1. chlorinated monoclinic HfO2(-111), with 2.3 terminal Cl and 6.9 bridging Cl per nm², recoil ejection of HfCl from the surface, kick along the outward normal to the group HfCl as a whole with ligands that it shared with its neighbours, which has 4 Hf-O, 2 Hf-Cl and 2 Cl-Hf bonds to the surface and whose Hf lies 2.16 Å below the highest atom, 1.31 nm² cell at 0 K: r2SCAN meta-GGA mean hafnium-oxygen bond length to the surface before the kick 2.05 Å, mean hafnium-chlorine bond length to the surface before the kick 2.62 Å, mean chlorine-hafnium bond length to the surface before the kick 3.00 Å, Hf-Cl bond length within the group before the kick 2.55 Å, Σq_Bader of the group before the kick 1.89 e, atoms-in-molecules (AIM) charge on the kicked Hf before the impulse 2.54 e